Simulation summary

rhombohedral CdGe2O6Zn in R-3, #148 was studied in DFT-r2SCAN, where its B0 equals 183 GPa.